Simulation summary

1. Zr2LiAu (space group P4/mmm, no. 123): PET-MAD-S 1.6 (machine-learned potential) (remark: doubtful: it relaxed to a cell whose proportions differ from the given one's by over 8%; without LO-TO splitting) top zone-centre optical mode 418 cm⁻¹
2. SnGe6Si (space group P3m1, no. 156), under 0.5 GPa pressure: N12 (remark: without LO-TO splitting) top zone-centre optical mode 364 cm⁻¹